Simulation summary

r2SCAN+rVV10 predicts that cesium tetrabromoaluminate (CsAlBr<sub>4</sub>) (No. 62) has an avg. Bader vol. (Cs) of 40.2 Å³, an avg. Bader vol. (Al) of 5.2 Å³ and an avg. Bader vol. (Br) of 43.1 Å³.

r2SCAN+rVV10 predicts that TlInSn<sub>2</sub>Cl<sub>8</sub> (No. 2) has an avg. Bader vol. (Tl) of 30.6 Å³, an avg. Bader vol. (In) of 13.7 Å³, an avg. Bader vol. (Sn) of 23.8 Å³ and an avg. Bader vol. (Cl) of 29.2 Å³.

r2SCAN+rVV10 gives NaHIBr (No. 8) a d<sub>NN</sub>(H–Br) of 1.69 Å, a d<sub>NN</sub>(H–I) of 1.91 Å and a d<sub>NN</sub>(Na–Br) of 2.95 Å.

DFT-r2SCAN gives BaAg2In9 (P6/mmm) a computed energy band gap of 0.0 eV.

DFT-r2SCAN gives Cs<sub>2</sub>MgBe<sub>2</sub>S<sub>4</sub> (No. 12) a volume per atom of 23 A^3/atom.

DFT-r2SCAN gives CaPdIn (No. 189) a Drude plasma frequency of 4.63 eV, a root-mean-square Fermi velocity of 5.62 ×10⁵ m/s, a resistivity–mean free path product (ρλ) of 15.0 ×10⁻¹⁶ Ω m², a minimum plasma frequency of 4.48 eV, a max. plasma freq. of 4.70 eV and a product of resistivity and electron mean free path along the most favourable axis of 14.8 ×10⁻¹⁶ Ω m².

r2SCAN+rVV10 gives Sr<sub>6</sub>Bi<sub>2</sub>AsS (No. 14) a Bi 6s PDOS per atom integrated over occupied states of 1.8, a centre of gravity of the occupied Bi 6s states with respect to the Fermi energy of -10.80 eV, a Bi 6p PDOS per atom integrated over occupied states of 4.9, a centre of gravity of the occupied Bi 6p states with respect to the Fermi energy of -2.22 eV, an As 4s PDOS per atom integrated over occupied states of 1.8 and a centre of gravity of the occupied As 4s states with respect to the Fermi energy of -10.36 eV.

DFT-r2SCAN predicts that Sr<sub>2</sub>Ag<sub>4</sub>InGe<sub>3</sub> (No. 115) has an ε<sub>2</sub> at 0.5 eV excluding the intraband (Drude) term of 82, an ε<sub>2</sub> at 0.75 eV excluding the intraband (Drude) term of 41, an ε<sub>2</sub> at 1 eV excluding the intraband (Drude) term of 24, an ε<sub>2</sub> at 1.25 eV excluding the intraband (Drude) term of 21, an ε<sub>2</sub> at 1.5 eV excluding the intraband (Drude) term of 15 and an ε<sub>2</sub> at 2 eV excluding the intraband (Drude) term of 7.6.

DFT-r2SCAN gives Sr2Ag3GaAl4 (P-4m2) an unscreened intraband plasma energy of 5.17 eV, a lowest of the three principal unscreened plasma energies of 3.99 eV, an energy of the lowest plasmon mode of 12.02 eV, a plasmonic quality factor −ε<sub>1</sub>/ε<sub>2</sub> at 633 nm of 0.54, a solar absorptance α<sub>s</sub> (opaque) of 33 % and a visible light transmission (VLT) through a 10 nm film of 30 %.

r2SCAN+rVV10 predicts that K<sub>3</sub>SnSb<sub>3</sub> (No. 8) has a d<sub>NN</sub>(Sb–Sb) of 2.87 Å, a d<sub>NN</sub>(Sn–Sb) of 2.87 Å, a d<sub>NN</sub>(K–Sn) of 3.54 Å and a d<sub>NN</sub>(K–Sb) of 3.56 Å.

DFT-r2SCAN gives TmPtSi (Pnma) an optical absorption per unit volume of a small spherical particle in water between 400 and 700 nm of 17 μm²/μm³ and an optical absorption per unit volume of a small spherical particle in water between 700 and 1350 nm of 7.9 μm²/μm³.

DFT-r2SCAN predicts that Li<sub>4</sub>CeSc<sub>3</sub>Se<sub>8</sub> (No. 166) has a splitting between the top valence band and the next same-spin band of 1.49 eV and a ΔE to VB top of opposite spin of 1.47 eV.

DFT-r2SCAN gives Nb<sub>3</sub>In (No. 123) a Drude plasma frequency of 3.88 eV, a root-mean-square Fermi velocity of 4.32 ×10⁵ m/s, a resistivity–mean free path product (ρλ) of 15.5 ×10⁻¹⁶ Ω m², a minimum plasma frequency of 3.44 eV, a max. plasma freq. of 4.63 eV and a product of resistivity and electron mean free path along the most favourable axis of 10.5 ×10⁻¹⁶ Ω m².

r2SCAN+U predicts that NaAl<sub>2</sub>WO<sub>6</sub> (No. 15) has a volume per atom of 11 A^3/atom.

r2SCAN+rVV10 predicts that Tl<sub>2</sub>Sr<sub>3</sub>I<sub>8</sub> (No. 12) has a d<sub>NN</sub>(Sr–I) of 3.22 Å and a d<sub>NN</sub>(Tl–I) of 3.45 Å.

r2SCAN with spin–orbit coupling gives dipotassium imidodisulfate (K<sub>2</sub>NHS<sub>2</sub>O<sub>6</sub>) (No. 15) a valence-band spin splitting of 0.00 meV, a coefficient α of the SOC-induced valence-band spin splitting of 0.00 eV Å, a conduction-electron spin splitting of 0.00 meV and a conduction band spin splitting parameter α<sub>c</sub> of 0.00 eV Å.